Calculated properties

| compound | system | functional | remark | result |
|---|---|---|---|---|
| hexagonal gallium nitride | Co_Ga center, μ_tot(q = 0) = 4 μB, μ_tot(q = -1) = 3 μB | HSE06 | - | offset ΔQ of the potential energy curve minima for charge states 0 and -1 0.88 amu^½ Å; largest shift in atomic position between the relaxed 0 and -1 charge states 0.08 angstrom |
| the reaction Ru(C6H6)(chd)* → Ru(cyclo[CCHCHCHCHCH])(chd)* + H* on Ru(0001) precovered with 10.1 H per nm² | 1.59 nm² cell, chd: 1,3-cyclohexadiene | r2SCAN+rVV10//rev-vdW-DF2 | the same calculation in rev-vdW-DF2 missed its lab check on clean surfaces' barriers; the search may have missed a lower arrangement of the layer | activation barrier relative to the adsorbed reactant 0.81 eV; transition-state energy relative to that on the clean surface, both referenced to the gas phase 0.39 eV |
| loss of a C atom from CH3C* to the Al/Sc-terminated Al3Sc(111) surface, leaving CH3* + C* | - | RPBE//rev-vdW-DF2 | not checked against measurements; an adsorbed atom has sunk below the surface | ΔE of reaction with adsorbates at infinite separation -0.14 eV |
| clean m-HfO2(-111) | one impact of a neutral 5 eV O atom, incident along the normal, aimed at a point 0.1 Å from the highest Hf atom, on a line that passes 1.69 Å from O at the top and 0.10 Å from Hf 0.9 Å below the top, slab at 0 K | r2SCAN molecular dynamics | the total energy wasn't well conserved; one trajectory, not a mean | kinetic energy of the retained atoms at the end of the 179 fs run 1.83 eV; increase in potential energy at the end of the 179 fs run 1.42 eV; energy dissipated by the damping representing the surrounding solid by the end of the 179 fs run 0.14 eV |
| Ga(tBu)3 adsorbed on α-cristobalite SiO2(101) with 4.9 single silanols per nm² | coverage 0.61 per nm², intact | ωB97M-V//r2SCAN+rVV10 | the same calculation in r2SCAN+rVV10 missed its lab check | adsorption energy, negative when adsorption is favourable -1.24 eV |
| gaseous Zn(OEt)⁺ | singlet, cation of: ethoxozinc | ωB97X-D3(BJ) | the ion is at best metastable | ZPE 1.883 eV |
| P42/nmc-phase ZrO2 whose cation sites are 3.12% Sr and whose O sites are 1.56% vacant, the vacancies compensating the dopant | coherent with the (111) plane of the polar phase at -1% biaxial strain, in its own most stable orientation, one SQS supercell (Zr31SrO63) | PBEsol | the same calculation in r2SCAN+rVV10 missed its lab check; functionals disagree widely | mean static relative permittivity at constant strain 71.2; clamped out-of-plane static dielectric constant, with the fourfold axis tilted about 55° from the normal 105.5; smallest principal static relative permittivity, strain-clamped 22.9; intermediate principal clamped static permittivity ε^S 50.6; highest principal component of the static clamped-strain permittivity 140.2 |
| amorphous In-Ga-Zn oxide (In:Ga:Zn = 1:4:1) | O atom (bonded to 1 In and 2 Ga at 1.83 to 2.14 Å) (the 2nd highest in coupling of 3 such), defect-free, quenched sample 2 | r²SCAN | such values missed their lab check; a learned potential made the glass | ¹⁷O NMR quadrupolar coupling parameter C_Q 6.25 MHz; EFG asymmetry parameter η 0.37 |
| cadmoselite (cadmium selenide) | Na_Cd center | HSE06 | - | r_min(Na–Se), charge state q = +1 2.64 angstrom; off-center displacement of Na (charge state +1) 0.72 angstrom |
| amorphous Al2O3 with 7.2 OH per nm² | reaction MoF6 → MoF5* + F* at a full inhibitor layer of acetic acid (bound by AcOH + OH* → C2H3O2* + H2O; 5.4 per nm²), less one molecule per cell,, 1.11 nm² cell | r2SCAN+rVV10 | not checked against measurements; one patch of a glass that a learned potential made; other bonds change too; the reference layer relaxed to a lower form; the slab has a lower form | ΔE, separated reactants → adsorbed products 0.67 eV |
| Ti_ad on free-standing monolayer PdS2 (pentagonal) | - | HSE06 | not checked against measurements | binding energy of the free neutral atom to the sheet (positive if bound) 5.13 eV |
| the gas-phase protolysis Ga(C2H5)3 + N2H4 → Ga(NH2NH)(C2H5)2 + C2H6 | - | ωB97M-V//ωB97X-D3(BJ) | - | Eckart tunneling coefficient of the highest-lying transition state at 100 °C 7; Eckart tunneling coefficient of the highest-lying transition state at 200 °C 3; Eckart tunneling coefficient of the highest-lying transition state at 300 °C 2; Eckart tunneling coefficient of the highest-lying transition state at 400 °C 1.7 |